{"formula": "CaPr2Te4", "sg": "No. 10", "xc": "r2SCAN+rVV10", "density [g/cm³]": 5.38, "energy above competing phases [meV/atom]": 67}
{"formula": "MgCuAs", "sg": "No. 62", "xc": "r²SCAN", "density [g/cm³]": 5.56, "energy above competing phases [meV/atom]": 13, "cohesive energy [eV/atom]": 3.26}
{"formula": "(10-11)-oriented AlSiCN surface", "sg": "No. 156", "xc": "r2SCAN+rVV10", "remark": "may be polar", "surface energy [J/m2]": 3.5}
{"formula": "(103)-oriented Ag3InAl2Se6 surface", "sg": "No. 82", "xc": "r2SCAN+rVV10", "semilocal electron affinity [eV]": 4.48, "semilocal ionisation energy [eV]": 5.82}